GGA-PBEsol run on Co in P63/mmc, step running along [1-210] that results from misorientation towards (10-10) on the (10-11) surface, one-layer step derived from non-reconstructed vicinal (20-21), 8.0 Å terraces capped by a narrowly spaced plane pair, energetically preferred edge termination at the PBEsol level, its lowest-coordination site being Co with 8 nearest neighbors (remark: the same calculation in r2SCAN+rVV10 missed its lab check; depends on the convention for the terraces' area, here their perpendicular projection) finished: E_step per period along the step = 103 meV, formation energy per unit length of step edge = 42.0 meV/Å